Calculated properties

Formula  Space group  Case  Functional  Result
2H-tungsten disulphide  -  V_W^0 defect, 24-atom cell  r²SCAN+D3(BJ)  mean outward shift of the defect site's first shell of neighbours 0.019 Å; largest shift of a host atom 0.095 Å
tetragonal FeCoNi  I4mm, #107  -  MEAM (force field)  lowest optical phonon at the zone centre (negative if imaginary) 130.4 cm⁻¹